Calculated properties

compound & space group & method & result \\
\hline
Ba3Bi(BO3)3 & R-3 & r2SCAN & rms displacement at 298 K (Ba, c) 0.089 Å; rms displacement at 298 K (Ba, perpendicular to c) 0.098 Å; rms displacement at 298 K (Bi, c) 0.103 Å; rms displacement at 298 K (Bi, perpendicular to c) 0.083 Å; rms displacement at 298 K (B, c) 0.088 Å; rms displacement at 298 K (B, perpendicular to c) 0.099 Å \\
Pt₂AuS₄ (platinum gold sulfide) & P2/m & r2SCAN & rms displacement at 298 K (S, a) 0.084 Å; rms displacement at 298 K (S, b) 0.079 Å; rms displacement at 298 K (S, c) 0.083 Å \\
PbMn₂SnO₈ (lead manganese tin oxide) & Cmmm & r²SCAN+U & rms displacement at 298 K (Sn, a) 0.062 Å; rms displacement at 298 K (Sn, b) 0.061 Å; rms displacement at 298 K (Sn, c) 0.047 Å; rms displacement at 298 K (O, a) 0.080 Å; rms displacement at 298 K (O, b) 0.089 Å; rms displacement at 298 K (O, c) 0.065 Å \\
BaMgB2O5 & P21/c & r2SCAN & rms displacement at 298 K (Ba, a) 0.097 Å; rms displacement at 298 K (Ba, b) 0.086 Å; rms displacement at 298 K (Ba, c) 0.087 Å; rms displacement at 298 K (Mg, a) 0.103 Å; rms displacement at 298 K (Mg, b) 0.083 Å; rms displacement at 298 K (Mg, c) 0.076 Å \\
SrTb2O4 & Pnma & r2SCAN & rms displacement at 298 K (Sr, a) 0.083 Å; rms displacement at 298 K (Sr, b) 0.079 Å; rms displacement at 298 K (Sr, c) 0.082 Å; rms displacement at 298 K (Tb, a) 0.069 Å; rms displacement at 298 K (Tb, b) 0.059 Å; rms displacement at 298 K (Tb, c) 0.066 Å \\
NH₄In(C₂O₄)₂·2H₂O & P6₂22 & r²SCAN+rVV10 & rms displacement at 298 K (N, c) 0.208 Å; rms displacement at 298 K (N, perpendicular to c) 0.207 Å; rms displacement at 298 K (H, c) 0.258 Å; rms displacement at 298 K (H, perpendicular to c) 0.247 Å; rms displacement at 298 K (In, c) 0.126 Å; rms displacement at 298 K (In, perpendicular to c) 0.112 Å \\
K₂IrCl₅·H₂O & Pnma & r2SCAN & rms displacement at 298 K (K, a) 0.197 Å; rms displacement at 298 K (K, b) 0.170 Å; rms displacement at 298 K (K, c) 0.191 Å; rms displacement at 298 K (Ir, a) 0.115 Å; rms displacement at 298 K (Ir, b) 0.124 Å; rms displacement at 298 K (Ir, c) 0.124 Å \\
Na₂Mn(SO₄)₂·4H₂O & P2₁/c & r²SCAN+U & rms displacement at 298 K (H, a) 0.178 Å; rms displacement at 298 K (H, b) 0.184 Å; rms displacement at 298 K (H, c) 0.175 Å; rms displacement at 298 K (S, a) 0.098 Å; rms displacement at 298 K (S, b) 0.105 Å; rms displacement at 298 K (S, c) 0.101 Å \\
SrGa₄O₇ (strontium gallium oxide) & Pmn2₁ & r2SCAN & rms displacement at 298 K (Sr, a) 0.131 Å; rms displacement at 298 K (Sr, b) 0.143 Å; rms displacement at 298 K (Sr, c) 0.129 Å; rms displacement at 298 K (Ga, a) 0.083 Å; rms displacement at 298 K (Ga, b) 0.095 Å; rms displacement at 298 K (Ga, c) 0.091 Å \\
BaNd₂ZnS₅ (barium neodymium zinc sulfide) & I4/mcm & r2SCAN & rms displacement at 298 K (S, c) 0.099 Å; rms displacement at 298 K (S, perpendicular to c) 0.103 Å \\
Ba₆Zn₆ZrS₁₄ (barium zinc zirconium sulfide) & I4/mcm & r²SCAN+rVV10 & rms displacement at 298 K (Ba, c) 0.108 Å; rms displacement at 298 K (Ba, perpendicular to c) 0.110 Å; rms displacement at 298 K (Zn, c) 0.098 Å; rms displacement at 298 K (Zn, perpendicular to c) 0.107 Å; rms displacement at 298 K (Zr, c) 0.067 Å; rms displacement at 298 K (Zr, perpendicular to c) 0.098 Å \\
WMo & Cmmm & r2SCAN & rms displacement at 298 K (W, a) 0.047 Å; rms displacement at 298 K (W, b) 0.047 Å; rms displacement at 298 K (W, c) 0.048 Å; rms displacement at 298 K (Mo, a) 0.049 Å; rms displacement at 298 K (Mo, b) 0.050 Å; rms displacement at 298 K (Mo, c) 0.049 Å \\
K₃DySi₂O₇ & P6₃/mcm & r2SCAN & rms displacement at 298 K (K, c) 0.135 Å; rms displacement at 298 K (K, perpendicular to c) 0.118 Å; rms displacement at 298 K (Dy, c) 0.067 Å; rms displacement at 298 K (Dy, perpendicular to c) 0.065 Å; rms displacement at 298 K (Si, c) 0.067 Å; rms displacement at 298 K (Si, perpendicular to c) 0.070 Å \\
CuAuS₄ (copper gold sulfide) & P2/c & r2SCAN & rms displacement at 298 K (Cu, a) 0.105 Å; rms displacement at 298 K (Cu, b) 0.131 Å; rms displacement at 298 K (Cu, c) 0.112 Å; rms displacement at 298 K (Au, a) 0.079 Å; rms displacement at 298 K (Au, b) 0.099 Å; rms displacement at 298 K (Au, c) 0.079 Å \\
Ba2SiS4 & P21/m & r²SCAN+rVV10 & rms displacement at 298 K (Ba, a) 0.115 Å; rms displacement at 298 K (Ba, b) 0.118 Å; rms displacement at 298 K (Ba, c) 0.101 Å; rms displacement at 298 K (Si, a) 0.098 Å; rms displacement at 298 K (Si, b) 0.097 Å; rms displacement at 298 K (Si, c) 0.096 Å \\
K₂MnS₂ (potassium manganese sulfide) & Ibam & r²SCAN+rVV10 & rms displacement at 298 K (S, a) 0.144 Å; rms displacement at 298 K (S, b) 0.135 Å; rms displacement at 298 K (S, c) 0.117 Å \\
La₂ZrS₅ (lanthanum zirconium sulfide) & Pnma & r2SCAN & rms displacement at 298 K (S, a) 0.095 Å; rms displacement at 298 K (S, b) 0.083 Å; rms displacement at 298 K (S, c) 0.086 Å \\
hexagonal Nd(OH)₃ & - & r2SCAN & rms displacement at 298 K (Nd, c) 0.071 Å; rms displacement at 298 K (Nd, perpendicular to c) 0.082 Å; rms displacement at 298 K (O, c) 0.106 Å; rms displacement at 298 K (O, perpendicular to c) 0.100 Å; rms displacement at 298 K (H, c) 0.254 Å; rms displacement at 298 K (H, perpendicular to c) 0.162 Å \\
Ba₃B₆O₁₁(OH)₂ & Pc & r2SCAN & rms displacement at 298 K (Ba, a) 0.094 Å; rms displacement at 298 K (Ba, b) 0.093 Å; rms displacement at 298 K (Ba, c) 0.093 Å; rms displacement at 298 K (H, a) 0.159 Å; rms displacement at 298 K (H, b) 0.142 Å; rms displacement at 298 K (H, c) 0.144 Å \\
La3SbO7 & Cmcm & r2SCAN & rms displacement at 298 K (O, a) 0.100 Å; rms displacement at 298 K (O, b) 0.090 Å; rms displacement at 298 K (O, c) 0.081 Å \\
CaGe₃ (calcium germanide) & I4/mmm & r2SCAN & rms displacement at 298 K (Ca, c) 0.095 Å; rms displacement at 298 K (Ca, perpendicular to c) 0.113 Å; rms displacement at 298 K (Ge, c) 0.103 Å; rms displacement at 298 K (Ge, perpendicular to c) 0.111 Å \\
AgMg2AlS4 & I-42m & r2SCAN & rms displacement at 298 K (Ag, c) 0.172 Å; rms displacement at 298 K (Ag, perpendicular to c) 0.149 Å; rms displacement at 298 K (Mg, c) 0.117 Å; rms displacement at 298 K (Mg, perpendicular to c) 0.112 Å; rms displacement at 298 K (Al, c) 0.096 Å; rms displacement at 298 K (Al, perpendicular to c) 0.099 Å \\
SrLaAl₃O₇ (strontium lanthanum aluminum oxide) & Cmm2 & r2SCAN & rms displacement at 298 K (Al, a) 0.068 Å; rms displacement at 298 K (Al, b) 0.067 Å; rms displacement at 298 K (Al, c) 0.068 Å; rms displacement at 298 K (O, a) 0.093 Å; rms displacement at 298 K (O, b) 0.091 Å; rms displacement at 298 K (O, c) 0.081 Å \\
LaFe₂SnO₆ (lanthanum iron tin oxide) & P1 & r²SCAN+U & rms displacement at 298 K (Sn, a) 0.060 Å; rms displacement at 298 K (Sn, b) 0.060 Å; rms displacement at 298 K (Sn, c) 0.066 Å; rms displacement at 298 K (O, a) 0.081 Å; rms displacement at 298 K (O, b) 0.082 Å; rms displacement at 298 K (O, c) 0.087 Å \\